{"compound": "MgAgAl", "space_group": "Pnma, No. 62", "method": "r2SCAN", "heat of formation [eV per atom]": -0.13}
{"compound": "Ni5InTe", "space_group": "P4/mmm", "method": "r2SCAN", "heat of formation [eV per atom]": -0.02}
{"compound": "C9H15F3O3", "space_group": "P63, No. 173", "method": "r²SCAN+rVV10", "heat of formation [eV per atom]": -0.48}
{"compound": "Zn2Ga2Al3", "space_group": "P-1, No. 2", "method": "r2SCAN", "heat of formation [eV per atom]": 0.09}
{"compound": "CaScGe2", "space_group": "Amm2, No. 38", "method": "r2SCAN", "heat of formation [eV per atom]": -0.72}
{"compound": "Ba2YMgTe5", "space_group": "Cmc21, No. 36", "method": "r²SCAN+rVV10", "heat of formation [eV per atom]": -1.59}
{"compound": "K2Ba(SO4)2", "space_group": "R-3m, No. 166", "method": "r2SCAN", "heat of formation [eV per atom]": -2.24}
{"compound": "LaIr4Zn8", "space_group": "I4/mmm, No. 139", "method": "r2SCAN", "heat of formation [eV per atom]": -0.38}
{"compound": "Ba3In4Bi2", "space_group": "C2/m, No. 12", "method": "r²SCAN+rVV10", "heat of formation [eV per atom]": -0.70}
{"compound": "La2NiP2", "space_group": "P63/mmc, No. 194", "method": "r2SCAN", "heat of formation [eV per atom]": -1.47}
{"compound": "ThPN3", "space_group": "Cmcm", "method": "r2SCAN", "heat of formation [eV per atom]": -1.52}
{"compound": "pentafluorophosphorane", "space_group": "I4/m, No. 87", "method": "r²SCAN+rVV10", "heat of formation [eV per atom]": -2.70}